1. trigonal strontium tantalum sulfide (SrTa2S6) (space group P-31m), no spin: r2SCAN crystallographic density Dx 4.76 g/cm³, cohesion energy 5.32 eV/atom